Calculated properties

Formula; Space group; Case; Theory; Remark; Result
thermal ALD of TiSi2 on Si-terminated C49-TiSi2(021) (axes a < c < b) from Ti(CH3)2Cp2, then SiHCl3, then H2; -; doses: 10 Pa for 2 s then 100 Pa for 10 s then 100 Pa for 10 s, with 5 s purges; a mean-field microkinetic model on RPBE//rev-vdW-DF2 (worse than guessing on published processes); "this model missed its lab check; the model has no sink for the precursor's carbon, so any that stays limits growth; some by-products' volatility is assumed; no growth of TiSi2; that may be false, as this functional puts deposition too far uphill"; "net Si atom uptake per ALD cycle at 100 °C 0.00 atoms/nm²; net Ti atom uptake per ALD cycle at 100 °C 0.00 atoms/nm²; net Si atom uptake per ALD cycle at 200 °C 0.00 atoms/nm²; net Ti atom uptake per ALD cycle at 200 °C 0.00 atoms/nm²; net Si atom uptake per ALD cycle at 300 °C 0.00 atoms/nm²; net Ti atom uptake per ALD cycle at 300 °C 0.00 atoms/nm²"
amorphous In-Zn oxide (In:Zn = 1:1); -; "Zn atom (bonded to 4 O; 2.79 Å from the defect) at interstitial H (charge -1; as a hydroxyl; nearest metals Zn at 2.4 Å, Zn at 2.5 Å, Zn at 2.8 Å, Zn at 2.8 Å and Zn at 2.8 Å)"; LAK on r2SCAN geometries; "such values missed their lab check; a learned potential made the glass; it may ionize in a larger cell; metals trap two of the electrons, and in HSE06 such forms are almost never as stable as charge +1"; ⁶⁷Zn quadrupolar coupling constant C_Q -16.6 MHz
monoclinic HfO₂; -; complex formed by a vacant oxygen site and niobium on the hafnium site, charge -3, spin 1, on the O site with 3 Hf at a mean 2.08 Å, about C1 symmetry, nucleus: O with 3 Hf at 2.04 to 2.24 Å and 1 Nb at 2.23 Å, 2.23 Å from the atom with the most spin; HSE06 hybrid DFT; the ground state is unsure; "¹⁷O HFC principal value Aii (lowest in magnitude) 0.02 MHz; ¹⁷O principal hyperfine coupling constant (middle by magnitude) 4.43 MHz; ¹⁷O A-tensor eigenvalue of largest magnitude -5.29 MHz; core contribution to the ¹⁷O Fermi contact term 1.57 MHz"
initially clean rutile SnO₂(110) with 3.1 O atoms per nm² each replaced by 2 Br atoms; -; removal of one surface atom as SnBr4(g), cell area 1.29 nm²; RPBE//r2SCAN+rVV10; "not checked against measurements; an upper bound; sensitive to the slab's thickness"; removal energy at the easiest site found, with any ligands taken from the surface 0.24 eV
the reaction TiCpCl3* + H* → TiCpCl2* + HCl* on N/Ti-terminated TiN(100); -; -; RPBE//rev-vdW-DF2; "an adsorbed state has a lower form, perhaps behind a barrier; only an estimate, as no saddle converged; a reactant or product has no intact minimum"; Ea relative to separately adsorbed reactants 0.73 eV
a-Ga-Zn-O (cation ratio Ga:Zn = 1:5); -; "O atom (bonded to 4 Zn; 3.86 Å from the defect) at interstitial H (charge -1; as a hydroxyl; nearest metals Zn at 2.5 Å, Zn at 2.5 Å, Zn at 2.8 Å, Zn at 2.9 Å and Ga at 3.0 Å)"; r2SCAN meta-GGA; "not checked against measurements; a learned potential made the glass; metals trap two of the electrons, and in HSE06 such forms are almost never as stable as charge +1; includes a lasting rearrangement of the glass; without the cell's charged background, about 0.2 eV higher per unit of positive charge; with the core hole its sign may differ"; "ΔEB(O 1s, initial state) with respect to the pristine-film O average 0.39 eV; O 1s binding energy shift in the initial-state approximation, relative to the same atom without the defect 0.13 eV"
gas-phase abstraction by O from Ir(N,N'-dimethylacetamidinate)(CO)₂, giving Ir(CH₃NC(CH₂)NCH₃)(CO)₂ + OH; -; Me-amd: N,N'-dimethylacetamidinate; r2SCAN-D4//ωB97X-D3(BJ); the same calculation in ωB97M-V missed its lab check on transition metals' reaction enthalpies; molar reaction enthalpy ΔrH at T = 298 K -60.1 kJ mol⁻¹
YAl3N4; Cm; Mn on Al's site, an ordered alloy, on the 2a site with 4 N neighbours at a mean 1.95 Å; r2SCAN with HSE06 band edges; this method missed its lab check on levels; "ZPL for capture of a valence-band hole (initial charge state -1) 2.08 eV; relaxation energy for hole capture in charge state -1 0.68 eV; average phonon energy for hole capture in charge state -1 67 meV; Huang–Rhys factor (lower bound) for hole capture in the -1 charge state 10.2; classical NMP hole-capture barrier (initial charge state -1) 0.72 eV; luminescence band width at 300 K for capture of a hole by the defect with charge -1 0.54 eV"
Ti₂AlN; P6₃/mmc, no. 194; vacancy-assisted palladium migration, substitutional on the Al site, paired with V_Al; RPBE on r2SCAN geometries; not checked against measurements; vacancy–solute binding energy, positive for attraction -0.04 eV
diamond (C); -; substitutional chromium impurity, q = +1, 1 unpaired spin; r2SCAN meta-GGA; "rough, as its electronic state depends on the k-points; sensitive to a small gap between the defect's levels"; Cr–C stretching force constant for the 4 nearest C neighbors 27.8 eV/Å²
clean (0001) surface of ruthenium; -; etch step CHF3(g) → CHF2 (on 2 Ru) + F (on 1 Ru) (CHF3 breaking its C-F bond), cell area 1.01 nm²; transition-state theory on r2SCAN+rVV10; "not checked against measurements; a lower path may exist; its electronic state is in doubt"; "log10 r (r in s⁻¹ per free site) from the gas phase at 1 Torr, 25 °C -20.0; log10 r (r in s⁻¹ per free site) from the gas phase at 1 Torr, 250 °C -10.1; log10 r (r in s⁻¹ per free site) from the gas phase at 1 Torr, 600 °C -4.6; log10 of the first-order rate constant in s⁻¹ for reaction of the adsorbed reactant at 25 °C -13.9; log10 of the first-order rate constant in s⁻¹ for reaction of the adsorbed reactant at 250 °C -2.5; log10 of the first-order rate constant in s⁻¹ for reaction of the adsorbed reactant at 600 °C 3.7"
interfacial N dangling bond backed by two Al and one Ga, with F added, in SiO₂ on the polar faces of Al₀.₂₅Ga₀.₇₅N; -; N-face Al₀.₂₅Ga₀.₇₅N(0001̄)/SiO₂, interface no. 2, 1.0 Å on the Al₀.₂₅Ga₀.₇₅N side; HSE06 hybrid DFT; "one site in one model; the site was built around H, so may be tight; a lower structure may be missing; not checked against measurements"; "F binding energy at fixed charge state q = 0 (free-atom reference, positive = bound) 1.87 eV; binding energy (BE) relative to gas-phase atomic F (EF − E_VBM = 0 in Al₀.₂₅Ga₀.₇₅N, positive means bound) 1.87 eV; F binding energy relative to the gas-phase atom (positive when bound, EF midway between the VBM and CBM of Al₀.₂₅Ga₀.₇₅N) 1.79 eV"
bare RuO2(110); -; ordered monolayer of the sulfonic acid C4H10O3S (R-SO3H → RSO3* + H*, R = butyl, H* on a surface anion), 5.1 molecules per nm², 2 per cell; optB88-vdW on rev-vdW-DF2 geometries; "not checked against measurements; r2SCAN+rVV10's magnetism here may be an artefact; noisy by about 0.05 eV"; work function of the surface without the monolayer 5.75 eV
the reaction CH2C* → CH2* + C* on Al-terminated Ni2Al3(10-11); -; -; rev-vdW-DF2; this method missed its lab check; ETS − EIS, with the adsorbed reactant as initial state 1.73 eV
water-solvated [CrO₂(C₆H₇O₇)(OH)] complex; -; "tetrahedral, singlet, ligand bound by 1 alcohol O, protonated at carboxyl O ×3; ligand, in any protonation state: citrate"; B3LYP-D4/C-PCM with no outer waters; -; "bond distance d(O–H) for the H with the most positive atomic charge 0.974 Å; E_ZPE 426.0 kJ mol⁻¹; number of atoms coordinated to Cr 4"
a-Ga-Zn-O (cation ratio Ga:Zn = 1:1); -; O atom (neighbours Ga at 1.83 Å (which has 4 O), Zn at 1.89 Å (4 O), Ga at 1.90 Å (5 O)), defect-free, melt-quenched sample 4, broadened by 1 eV, energy scale aligned to the experimental peak of ZnO; r2SCAN with a full core hole; "such values missed their lab check; a learned potential made the glass"; "onset energy of the oxygen K-edge NEXAFS spectrum at the 0.25 Mb level 532.43 eV; center of mass of the O K-edge XAS spectrum between 528 and 548 eV 539.03 eV; O K-edge XAS peak position (1st of 5 peaks) 534.1 eV; O K-edge absorption peak energy (2nd of 5 peaks) 536.6 eV; O K-edge absorption peak energy (3rd of 5 peaks) 538.2 eV; O K-edge XAS peak position (4th of 5 peaks) 540.6 eV"
an adlayer of atomic Br on Al-terminated D023-ZrAl3(110); -; 1.47 nm² cell; rev-vdW-DF2; not checked against measurements; "integral formation energy per adsorbate at 9.5 nm⁻², referred to gaseous Br₂ -1.75 eV; integral formation energy per adsorbate at 10.2 nm⁻², referred to gaseous Br₂ -1.69 eV"
reaction AlH3(N(CH3)3)* → AlH3* + N(CH3)3* on Al-terminated RuAl(100) precovered with 2.5 acac per nm²; -; 1.61 nm² cell, acac: acetylacetonate; harmonic transition-state theory on optB88-vdW//rev-vdW-DF2; "the same calculation in rev-vdW-DF2 missed its lab check on clean surfaces' barriers; the barrier may be too high, as the path starts above the reactants' lowest state; may be too fast, as any rise to the separated fragments isn't counted"; "log10 kf(200 °C) in s⁻¹ 4.2; log10 kf(300 °C) in s⁻¹ 5.9; log10 kf(400 °C) in s⁻¹ 7.1; log10 of the unblocked reaction probability per gas-surface encounter at 300 °C (no blocking by the layer) 0.0"
a-Ga-Zn-O (cation ratio Ga:Zn = 2:1); -; "Ga atom (bonded to 5 O; 2.48 Å from the defect) at interstitial H (charge +1; as a hydroxyl; nearest metals Ga at 2.5 Å, Ga at 2.6 Å, Ga at 2.7 Å, Zn at 2.9 Å and Ga at 2.9 Å)"; r2SCAN meta-GGA; "not checked against measurements; a learned potential made the glass; includes a lasting rearrangement of the glass; without the cell's charged background, about 0.2 eV higher per unit of positive charge; with the core hole its sign may differ"; "ΔEB(Ga 1s, initial state) with respect to the pristine-film Ga average 0.18 eV; Ga 1s binding energy shift in the initial-state approximation, relative to the same atom without the defect 0.08 eV"
Ti₂AlC; P6₃/mmc, no. 194; vacancy-assisted germanium migration, substitutional on the Al site, paired with V_Al; PBEsol on r2SCAN geometries; "the same calculation in r2SCAN missed its lab check; diffusion in real samples may be far faster"; equilibrium-vacancy diffusion activation energy with μ_Al set to bulk Al 3.80 eV
H-terminated Ge(111) (one H per surface Ge atom); -; etch step (*Ge)GeH3 + H2O(g) → *GeH + GeH3(OH)(g) (H2O breaking the last Ge-Ge back bond), in-plane cell area of 1.25 nm²; transition-state theory on r2SCAN+rVV10; this method missed its lab check on barriers; "log₁₀ of the barrier-crossing rate (s⁻¹ per free site) from the gas phase at 25 °C and 1 Torr -23.5; log₁₀ of the barrier-crossing rate (s⁻¹ per free site) from the gas phase at 250 °C and 1 Torr -12.7; log₁₀ of the barrier-crossing rate (s⁻¹ per free site) from the gas phase at 600 °C and 1 Torr -6.9; base-10 logarithm of the first-order rate constant in s⁻¹ for reaction of the adsorbed reactant at 25 °C -15.6"
amorphous oxide with a metal composition of In:Ga:Zn = 1:1:4; -; "O atom (bonded to 4 Zn; 3.47 Å from the defect) at an O vacancy (charge 0; the missing O was bonded to 3 Zn; nearest metals Zn at 1.6 Å, Zn at 1.7 Å, Zn at 2.1 Å, Zn at 3.0 Å and Zn at 3.0 Å)"; r2SCAN meta-GGA; "such values missed their lab check; a learned potential made the glass"; "oxygen-17 quadrupolar coupling C_Q 1.62 MHz; asymmetry parameter η of the electric field gradient tensor 0.85"
amorphous oxide with a metal composition of In:Ga:Zn = 4:2:3; -; "Zn atom (bonded to 4 O; 3.22 Å from the defect) at an O vacancy (charge +2; the missing O was bonded to 4 In; nearest metals In at 2.3 Å, In at 2.5 Å, In at 2.6 Å, Zn at 3.2 Å and In at 3.4 Å)"; LAK on r2SCAN geometries; "such values missed their lab check; a learned potential made the glass"; ⁶⁷Zn quadrupolar coupling constant C_Q -31.6 MHz
AlN; -; complex formed by the hydrogen interstitial and a vacant nitrogen site, charge -1, C1 but nearly Cs symmetry, local vibrational mode: the highest of 3; r2SCAN meta-GGA; -; "ν_harm 2153 cm^-1; wavenumber ν̃ in the harmonic approximation for ²H on the defect's H site 1536 cm^-1"
InP; -; complex formed by sulfur on the phosphorus site and cadmium on the indium site, defect charge of 0; r2SCAN meta-GGA; "such values missed their lab check, which had only other elements; one k-point can split like atoms by about 0.3 eV"; "P 2p core-electron binding energy shift ΔCEBE referenced to defect-free bulk (initial-state model, mean of 3 atoms at a distance of 3.2 Å from the defect centre) -0.26 eV; In 3d core-electron binding energy shift ΔCEBE referenced to defect-free bulk (initial-state model, mean of 3 atoms at a distance of 3.3 Å from the defect centre) 0.38 eV; P 2p core-electron binding energy shift ΔCEBE referenced to defect-free bulk (initial-state model, mean of 2 atoms at a distance of 4.4 Å from the defect centre) 0.07 eV; In 3d core-electron binding energy shift ΔCEBE referenced to defect-free bulk (initial-state model, mean of 3 atoms at a distance of 5.2 Å from the defect centre) -0.10 eV; P 2p core-electron binding energy shift ΔCEBE referenced to defect-free bulk (initial-state model, mean of 3 atoms at a distance of 5.3 Å from the defect centre) 0.09 eV"
dissociation of adsorbed SiH₃N(C(CH₃)(NCH(CH₃)₂))(CH(CH₃)₂) into adsorbed iPr-amd and adsorbed SiH₃ on Co/Si-terminated CoSi₂(110); -; iPr-amd: N,N'-diisopropylacetamidinate; harmonic transition-state theory on rev-vdW-DF2; "this method missed its lab check on barriers; the path may rise further; it probably has a faster way to split; only an estimate, as no saddle converged"; "lg(k_rev/s⁻¹) at 300 °C, site-normalised, unit coverages -2.8; log10 of the fraction of gas-phase collisions with the surface that lead to reaction at 300 °C -1.6"
Ge–Ge bond scission in GeH₂(OH)-GeH₃ (Ge cluster model) by aqueous OH⁻ in the presence of N(CH₃)₄⁺; -; 3 extra explicit H2O, [preassociated etchant] = 1 M, associative mechanism; ωB97M-V/SMD//B3LYP-D4; this method missed its lab check; Eel(product complex) − Eel(separated reactants) -49.5 kJ mol⁻¹
polar orthorhombic (Pca21) ZrO2 with Ba on 3.12% of the cation sites and W on 3.12% of the cation sites; -; stress-free, one quasi-random Zr30BaWO64 cell, single domain, axis 1 the long one and 3 along the polarization as counted from fluorite; r2SCAN meta-GGA; "not checked against measurements; uncertain, as one strain is very soft"; "d33 piezoelectric coefficient -3.9 pm/V; d31 piezoelectric coefficient -14.7 pm/V; d32 piezoelectric coefficient -1.6 pm/V; d15 piezoelectric coefficient -7.5 pm/V; d24 piezoelectric coefficient 9.9 pm/V"
CuAu-I Ga₀.₅Al₀.₅As; -; iron interstitial, ordered alloy; HSE06 hybrid DFT; "a lower state may be missing; a charge may not be stable; this method missed its lab check"; most positive stable charge state 2 e
α-cristobalite SiO2(101) with 4.9 single silanols per nm²; -; "reaction Zn-O-H* + Ti(OMe)4 → Zn-O-Ti(OMe)3* + MeOH (next cycle's ligand exchange; following O-H* + ZnMe2 → O-ZnMe* + CH4 and then O-ZnMe* + H2O → O-Zn(OH)* + CH4; the grafted Zn is bonded to one O and one OH of the surface), 1.63 nm² cell"; HSE06-D3(BJ)//r2SCAN+rVV10; not checked against measurements; "reactant adsorption energy (negative if bound) -1.70 eV; ΔE_rxn (separated reactants → separated products) -0.64 eV; reaction energy ΔEr before product desorption, referenced to the separated reactants -1.41 eV; desorption energy of the gas-phase product 0.77 eV"
gas-phase dissociative electron attachment e⁻ + SnCl2(NEtMe) → SnCl(NEtMe)⁻ + Cl; -; -; CCSD(T)//ωB97X-D3(BJ); not checked against measurements; thermochemical reaction threshold ΔE(0 K) 1.26 eV
Si₀.₅Ge₀.₅(100) with every Si–Ge dimer saturated by OH (on Si) and H (on Ge), adjacent dimers in a row oppositely oriented; -; "Mo atom (in F6Mo; bonded to 6 F, and to Ge of the surface) of reacted MoF6 (split into F5Mo (on Ge) and F (on Si)), at a coverage of 0.82/nm²"; r2SCAN on r2SCAN+rVV10 geometries; "one random arrangement of the alloy; other products may be lower; less sure, as electrons probably drifted into a level that the hole pulls down"; "Bader atomic charge q(Mo) in the core-hole final state, hole charge counted 2.24 e; gain in QTAIM electron population of the adsorbate due to the core hole (exaggerates the charge transfer) 0.99"